{"compound": "interstitial H in amorphous In-Zn oxide (In:Zn = 5:1)", "system": "mean over sites, Fermi level at the conduction band minimum, against ½H2", "method": "HISS", "remark": "a learned potential made the glass; not checked against measurements; some of its traps are shallow in r2SCAN, and may ionise in a larger cell", "defect formation energy, q = -1 [eV]": 0.77}
{"compound": "one Sn atom on free-standing nanoporous graphene with a F-terminated one-ring pore (6 C atoms removed, 6 rim atoms each bonded to one F)", "system": "where it lands, in a periodic sheet of 72 atoms", "method": "r²SCAN+rVV10", "work function on the adatom side of the sheet [eV]": 3.89}
{"compound": "Si–Ge bond cleavage in SiH2(OH)-Ge(SiH3)3 (a cluster model of SiGe) by HF2⁻ in aqueous solution", "system": "3 further explicit waters, etchant at 1 mol/L, associative path", "method": "ωB97M-V/SMD//B3LYP-D4", "remark": "this method missed its lab check; the change with temperature is unreliable; rough, as its top isn't a saddle; ωB97M-V's barriers for Ge and SiGe are far above those from measured etch rates", "Gibbs energy of activation at 80 °C taken as the largest increase from the reactants or any preceding minimum [kJ/mol]": 71.3, "log10(k_Eyring/s⁻¹) per bond at 80 °C with 1 mol/L etchant": 2.3}
{"compound": "α-cristobalite SiO2(101) with single silanols (one OH per surface Si) at 4.9 per nm²", "system": "reaction O-SiMe2(NMe2)* + O3 → O-SiMe2(NMeCH2-OOOH)* (oxidant's insertion; following O-H* + SiMe2(NMe2)2 → O-SiMe2(NMe2)* + HNMe2; the grafted Si is bonded to one O of the surface), 1.63 nm² cell", "method": "rev-vdW-DF2//r²SCAN+rVV10", "remark": "not checked against measurements; the surface has already gained unpaired spins", "adsorption energy before reaction (negative if bound) [eV]": -0.37}